Calculated properties

formula, symmetry, case, theory, remark, result
ScAg8, "I4/mmm, #139", -, r2SCAN meta-GGA, -, formation energy per atom -0.05 eV per atom
CdCrF6, "R-3, #148", -, r²SCANh, doubtful, calculated largest energy gap near the Fermi level 2.183 eV
CaPtH4, -, "(001) film, about 10 Å thick (on the ordered crystal's own axes)", TM, -, electron affinity χ 4.45 eV
(11-20)-oriented HfTeH2 surface, "R3m, #160", slab thickness = 7.1 Å, sX-LDA, -, calculated energy band gap 1.28 eV